DFT-PBEsol run on NbPd2Al (P4/mmm), neutral Nb-on-Pd antisite, 32-atom cell, from the pure elements finished: E_f = 1.59 eV